- ordered Ge0.5Si0.5O2 in Cmmm: HSEsol theoretical smallest direct gap 4.635 eV
- AuCuSn2 in P-6m2, Au(Sn)^× center (next to 3 Au and 3 Cu), 32-atom cell: GGA-PBE density of states within about 0.4 eV of the Fermi level 0.335 states/eV per atom
- NaAgBi2O6 in R3: PW91 elastic Debye temperature 236.0 K
- SnPbSSe in R3m, neutral Sn vacancy, 28-atom cell, from the pure elements: GGA-PBEsol (remark: doubtful) formation energy 1.33 eV